Calculated properties

* Amm2 BaTiO3(100) on I-42d CdSnP2(110), fit 3: r2SCAN+rVV10 work of separation 0.697 J/m², minimum interfacial distance 2.05 angstrom, dipole potential step across the interface -0.0765 eV
* monoclinic La2Si2O7(001) grown on orthorhombic TlI(010), coincidence cell 2: r2SCAN+rVV10 work of separation 0.686 J/m², minimum interfacial distance 2.52 angstrom, dipole potential step across the interface -0.651 eV
* P63/mmc PtSn(10-10) on Ia-3 La2O3(110): r2SCAN+rVV10 (remark: this method failed a lab check: work of separation) work of separation 1.46 J/m²
* monoclinic CuAl(11-2) grown on tetragonal GeO2(110): r2SCAN+rVV10 (remark: this method failed a lab check: work of separation) work of separation 1.64 J/m²
* rhombohedral Th3N4(0001) grown on cubic Ge(111): r2SCAN+rVV10 work of separation 1.44 J/m², minimum interfacial distance 1.88 angstrom, dipole potential step across the interface -1.46 eV
* tetragonal Y2BiO2(001) grown on orthorhombic Ni3B(010): r2SCAN+rVV10 work of separation 3.12 J/m², minimum interfacial distance 2.56 angstrom, work function difference (Y2BiO2 minus Ni3B) -0.908 eV
* Pd(001) in contact with ilmenite-structured MgTiO3(0001): r2SCAN+rVV10 (remark: this method failed a lab check: a work of adhesion's change between two substrates) work of separation 1.04 J/m², interfacial work of adhesion (bounded above by 2γ of the metal) 1.04 J/m², wetting angle 120 deg
* rhombohedral InSe(0001) grown on trigonal CaZn2As2(0001): r2SCAN+rVV10 work of separation 0.476 J/m², minimum interfacial distance 2.69 angstrom, dipole potential step across the interface -0.224 eV
* fcc Co(111) grown on hexagonal MoTe2(0001), coincidence cell 2: r2SCAN+rVV10 (remark: this method failed a lab check: work of separation) work of separation 1.20 J/m²
* tetragonal ZrS(001) grown on rock-salt CdO(100): r2SCAN+rVV10 (remark: this method failed a lab check: work of separation) work of separation 1.91 J/m²
* orthorhombic Hf3AlN(001) grown on trigonal CaMg2Bi2(0001): r2SCAN+rVV10 (remark: this method failed a lab check: work of separation) work of separation 1.42 J/m²
* rhombohedral SrSn2As2(0001) grown on fcc Cu(111): r2SCAN+rVV10 work of separation 1.37 J/m², minimum interfacial distance 2.71 angstrom, work function difference (SrSn2As2 minus Cu) -1.01 eV
* wolframite-type NiWO4(120) grown on monoclinic BiVO4(010): r2SCAN+rVV10 work of separation 0.758 J/m², minimum interfacial distance 1.97 angstrom, dipole potential step across the interface 0.333 eV
* P63/mmc Mg(0001) on P-6m2 TaN(10-11): r2SCAN+rVV10 work of separation 2.59 J/m², minimum interfacial distance 2.49 angstrom, work function difference (Mg minus TaN) -0.508 eV
* cubic RuAl(110) grown on γ-Sr2GeSe4(100), coincidence cell 2: r2SCAN+rVV10 (remark: this method failed a lab check: work of separation) work of separation 1.52 J/m²
* I4/mmm WSi2(001) on P4/nmm WO3(001): r2SCAN+rVV10 (remark: this method failed a lab check: work of separation) work of separation 1.14 J/m²
* body-centered tetragonal In(001) grown on AlB2-type YbSi2(11-20), coincidence cell 3: r2SCAN+rVV10 work of separation 1.02 J/m², minimum interfacial distance 2.73 angstrom
* monoclinic MoO2(010) grown on cubic SrN2O6(111): r2SCAN+rVV10 (remark: this method failed a lab check: work of separation) work of separation 0.879 J/m²
* cubic CaF2(111) grown on cubic BAs(110): r2SCAN+rVV10 work of separation 0.657 J/m², minimum interfacial distance 1.46 angstrom, dipole potential step across the interface -1.46 eV
* P4/nmm BaHCl(001) on Pbca HfO2(001): r2SCAN+rVV10 work of separation 0.948 J/m², minimum interfacial distance 2.59 angstrom, dipole potential step across the interface -1.05 eV
* Im-3m Ra(110) on Pm-3m ScPt(110): r2SCAN+rVV10 work of separation 1.33 J/m², minimum interfacial distance 3.11 angstrom, work function difference (Ra minus ScPt) -1.36 eV
* fcc Cu(111) grown on cubic Li2AgSb(110): r2SCAN+rVV10 (remark: this method failed a lab check: work of separation) work of separation 1.79 J/m²
* NiAs-type RhTe(10-10) grown on cubic NbO(100): r2SCAN+rVV10 work of separation 2.77 J/m², minimum interfacial distance 2.61 angstrom, work function difference (RhTe minus NbO) 1.34 eV
* monoclinic Y2GeO5(10-1) grown on olivine-type Ca2GeO4(101): r2SCAN+rVV10 work of separation 1.70 J/m², minimum interfacial distance 2.15 angstrom, dipole potential step across the interface 3.30 eV